At the r2SCAN level, RuB in P63/mmc shows a net moment of 0.0 μB/atom.